monoclinic ordered Ga₀.₄Al₀.₆As₀.₄Sb₀.₂P₀.₄ [Cm, monoclinic] by PET-OMAD-S (machine-learned potential) -> ΔEf -0.35 eV/atom
monoclinic In₄Ga₂AsP₅ [Cm, monoclinic] by r2SCAN -> mh* (harmonic average over directions) 0.182 mₑ, mixing energy relative to In₂GaP₃ and In₂GaAs₃ in the Imm2 structure -0.581 meV per atom